formula; case; theory; remark; quadrupole coupling C_Q of ¹⁷O [MHz]
InGaZnO4 (amorphous, low density, 5.53 g/cm³); "O atom (bonded to 1 In, 2 Ga and 1 Zn; 3.22 Å from the defect) at interstitial H (charge +1; as a hydroxyl; nearest metals In at 2.6 Å, In at 2.6 Å, Zn at 2.8 Å, Ga at 3.0 Å and Ga at 3.0 Å)"; HSE06 on r²SCAN geometries; "such values missed their lab check; a learned potential made the glass"; 4.09